DFT results

Crystal  Space group  System  Functional  Remark  Result
chalcopyrite AgInSe2  -  Re_Ag, 1 in 10  TASK  doubtful: the moment doesn't fit the electron count, so bands are partly filled on this k-mesh  net spin magnetic moment per cell 1.75 Bohr magnetons; max. atomic spin moment m_s 0.990 Bohr magnetons
trigonal Na2ThAs2  #164  Va_Th^{0}, 45-atom cell  PBEsol+SOC  doubtful: the moment doesn't fit the electron count, so bands are partly filled on this k-mesh  net spin magnetic moment per cell 3.219 Bohr magnetons; max. atomic spin moment m_s 0.162 Bohr magnetons; maximum magnitude of the site-projected orbital moment 0.004 Bohr magnetons
tetragonal BeSe  #129  Va_Be^{0}, 64-atom cell  r²SCAN+rVV10  doubtful: the moment doesn't fit the electron count, so bands are partly filled on this k-mesh  net spin magnetic moment per cell 1.333 Bohr magnetons; max. atomic spin moment m_s 0.153 Bohr magnetons
ringwoodite (Mg2SiO4)  -  Ir_Mg, 1 in 8  mTASK  -  net spin magnetic moment per cell 0.996 Bohr magnetons; max. atomic spin moment m_s 0.809 Bohr magnetons
stishovite (SiO2)  -  As_Si, 1 in 8  LDA  doubtful  net spin magnetic moment per cell 0.499 Bohr magnetons; max. atomic spin moment m_s 0.153 Bohr magnetons
monoclinic CaGa4O7  #15  As_O (site 3 of 4), 1 in 14  WC  -  net spin magnetic moment per cell 1 Bohr magnetons; max. atomic spin moment m_s 0.284 Bohr magnetons
4H-ZnS  -  Zr_Zn (site 2 of 2), 1 in 16  LDA  doubtful: the moment doesn't fit the electron count, so bands are partly filled on this k-mesh  net spin magnetic moment per cell 1.833 Bohr magnetons; max. atomic spin moment m_s 0.934 Bohr magnetons
ReO3-type WO3  -  Ga_W, 1 in 8  r²SCAN  doubtful  net spin magnetic moment per cell 3 Bohr magnetons; max. atomic spin moment m_s 0.298 Bohr magnetons
trigonal CdGa2SiO6  #164  Cd_Ga^{0}, 40-atom cell  r²SCAN-L  doubtful  net spin magnetic moment per cell 0.375 Bohr magnetons; max. atomic spin moment m_s 0.193 Bohr magnetons
orthorhombic CaSn2S5  #59  Va_Ca^{0}, 32-atom cell  r²SCAN+rVV10  -  net spin magnetic moment per cell 2 Bohr magnetons; max. atomic spin moment m_s 0.303 Bohr magnetons
NaLaTi2O6  R3  neutral Ti-on-La antisite, 40-atom cell  rSCAN  -  net spin magnetic moment per cell 1 Bohr magnetons; max. atomic spin moment m_s 0.614 Bohr magnetons
sanmartinite (ZnWO4)  -  Lu_W, 1 in 4  HLE16  -  net spin magnetic moment per cell 3.001 Bohr magnetons; max. atomic spin moment m_s 0.793 Bohr magnetons